| formula | symmetry | method | in-plane ρ0 × λ (⊥ c) [10⁻¹⁶ Ω m²] | ρλ along the c-axis [10⁻¹⁶ Ω m²] |
|---|---|---|---|---|
| PdAuCu | I4mm | DFT (r2SCAN) | 10.14 | 11.15 |